{"compound": "triclinic Ca2AlGeAs", "space_group": "#2", "system": "P substituting for As (P_As), 1 out of 6", "method": "DFT (PBEsol)", "energy of substitution [eV]": -0.04}
{"compound": "trigonal ScIn3Ga2N6", "space_group": "#156", "system": "neutral vacancy on the N sublattice (V_N) (site 3 of 6), 36-atom cell, μi = μi(pure element)", "method": "PET-OMat-S (machine-learned potential)", "defect formation energy [eV]": 1.15}
{"compound": "InAl5PAs5", "space_group": "P3m1", "system": "neutral As interstitial, 48-atom cell, from the pure elements", "method": "DFT (PBEsol)", "defect formation energy [eV]": 2.39}
{"compound": "SrVSi2O7", "space_group": "P21/m", "system": "In substituting for V, 1 in 4", "method": "DFT (PBEsol)", "remark": "doubtful: it relaxed to a cell whose proportions differ from the given one's by over 8%", "total spin magnetic moment of the cell [μB]": 2, "maximum spin magnetic moment on a single atom [μB]": 0.511}
{"compound": "tetragonal Hf4GeSi", "space_group": "#97", "method": "PET-OMat-S (machine-learned potential)", "cell volume per atom [Å3/atom]": 19.1}
{"compound": "monoclinic copper diphosphide (CuP2)", "space_group": "#14", "system": "(001) surface plane, 10.3 Å thick film", "method": "DFT (PBEsol)", "surface energy per unit area [J/m²]": 1.33}
{"compound": "orthorhombic MnFeGe", "space_group": "#62", "method": "DFT (PBEsol)", "unit-cell parameter a [Å]": 6.376, "unit-cell edge length b [Å]": 3.181, "c-axis lattice parameter [Å]": 7.495}
{"compound": "CaLaPdAu", "space_group": "F-43m", "system": "(110) surface, 5.1 Å film", "method": "HSEsol+SOC", "remark": "doubtful: it includes the strain energy of another functional's geometry", "surface energy per unit area [J/m²]": 0.75}
{"compound": "Sc6Rh5Ge", "space_group": "Immm", "method": "DFT (r2SCAN)", "average DOS within approximately ±0.4 eV of the Fermi level [states/eV per atom]": 0.450}
{"compound": "monoclinic In5Ga2Sn4", "space_group": "#12", "system": "neutral vacancy on the In sublattice (V_In) (9-fold site), 33-atom host supercell", "method": "hybrid DFT (HSE06)", "average DOS within approximately ±0.4 eV of the Fermi level [states/eV per atom]": 0.415}
{"compound": "Cs4RhO4", "space_group": "C2/m", "system": "(010) surface, 13.2 Å film", "method": "DFT (PBEsol)", "ionization potential [eV]": 3.23}
{"compound": "tetragonal UCu2Si2", "space_group": "#129", "system": "neutral vacancy on the Cu sublattice (V_Cu) (4-fold site), 30-atom cell, μi = μi(pure element)", "method": "DFT (PBEsol)", "defect formation energy [eV]": 1.37}